With rMS-RPBEl, we obtain for 1T-tantalum disulfide (uniaxial strain ε = -2.25% along [11-20]) a density of electronic states g(E) within roughly 0.2 eV on either side of the Fermi level of 0.475 states/eV per atom and an avg. Fermi velocity v_F of 5.548 10⁵ m/s. With PBEsol+DMFT, we obtain for Ga12V [Im-3] a theoretical bandgap energy of 0.00 eV.